Simulation summary

- gaseous Mg(OH)(OiPr), name: hydroxo(isopropoxo)magnesium: G0W0@ωB97X-D3(BJ)//ωB97X-D3(BJ) binding energy of occupied level 1, counted from the highest, with levels of like energy grouped 9.7 eV
- monoclinic HfO<sub>2</sub>, Mg–Zr defect pair (Mg<sub>Hf</sub>–Zr<sub>Hf</sub>), charge -1, spin 1/2, about C1 symmetry, nucleus: O with 3 Hf at 2.04 to 2.18 Å, 2.71 Å from the atom with the most spin: r2SCAN on HSE06 geometries (remark: this charge is never the stable one; in a test radical the isotropic part was over 25% off the all-electron value) ¹⁷O isotropic hyperfine coupling constant -13.3 MHz, ¹⁷O dipolar hyperfine coupling T (A∥ = a<sub>iso</sub> + 2T) -10.5 MHz
- amorphous MgSiO3, reaction Si-O + H2 → Si-H + H-O of one molecule with one Si-O bond, at one 1.73 Å bond picked as typical, with the attacked Si bonded to 4 O, and the leaving O to 2 Si and 1 Mg at angles of 94° and 158° to the bond: r2SCAN on r2SCAN+rVV10 geometries (remark: not checked against measurements; a learned potential made the glass; the search is unsure in glasses with a metal) encounter complex energy relative to the infinitely separated molecule and glass 1.14 eV
- Ga-Zn-O in the amorphous phase (Ga:Zn at. ratio 1:2), Zn atom (bonded to 5 O; to 4 O without the defect; 2.44 Å from the defect) at interstitial H (charge -1; as a hydroxyl; nearest metals Zn at 2.2 Å, Zn at 2.4 Å, Zn at 2.5 Å, Zn at 2.6 Å and Zn at 2.7 Å): LAK on r2SCAN geometries (remark: such values missed their lab check; a learned potential made the glass; metals trap two of the electrons, and in HSE06 such forms are almost never as stable as charge +1; includes a lasting rearrangement of the glass) ⁶⁷Zn quadrupolar coupling constant C_Q 11.3 MHz
- Al–O cleavage reaction Al(OH)<sub>2</sub>(H<sub>2</sub>O)–OSi(OH)<sub>3</sub> + H<sub>2</sub>O<sub>2</sub> in water (aluminum silicate cluster model, O–O bond unbroken), microsolvated by 3 extra waters, 1 mol/L etchant, metal binds the entering ligand first: ωB97M-V/C-PCM//B3LYP-D4 (remark: this method missed its lab check; the change with temperature is unreliable; the metal has fewer neighbors than in many solids, so may react far more easily than its film; the metal may hold too few waters; ωB97M-V's barriers on metals are below measured ones; forms with a further bridge, which can be much lower, were left out) log10 of the per-bond transition state theory rate in s⁻¹ at 80 °C in 1 M etchant 5.4
- amorphous In-Ga-Zn oxide (In:Ga:Zn = 1:4:1), O atom (bonded to 3 In; 2.68 Å from the defect) at interstitial H (charge -1; as H on metal; nearest metals In at 1.7 Å, Ga at 2.6 Å, In at 2.7 Å, Ga at 2.8 Å and Zn at 2.8 Å): LAK on r2SCAN geometries (remark: such values missed their lab check; a learned potential made the glass; usually not the lowest form at this charge; the sign means little, as η is near 1) electric quadrupole coupling constant C_Q of the O-17 nucleus -2.75 MHz
- V_N–H complex near the SiO<sub>2</sub>/GaN(1-100) interface, in the GaN, 0.5 Å away from interface 1: HSE06 (remark: one site in one model; its depth differs with its charge; this method missed its lab check) one third of the trace of the 69Ga hyperfine tensor A, atom with the most spin, charge state +1 4025.1 MHz
- AlN, C–Y defect pair (C<sub>N</sub>–Y<sub>Al</sub>), energetically preferred configuration in each charge state: HSE06 (remark: the pair may not be bound; not checked against measurements) minimum eigenvalue of the elastic dipole tensor P(q = -1), electron chemical potential at the VBM (positive for a defect that expands the host) 7.3 eV, intermediate principal value of the force dipole tensor (elastic dipole, positive for dilation of the crystal) in the -1 charge state, E<sub>F</sub> at the valence band top 30.0 eV, highest principal component of the elastic dipole tensor, P<sub>max</sub> (charge state -1, Fermi level at the valence band maximum, positive for expansion of the host) 30.0 eV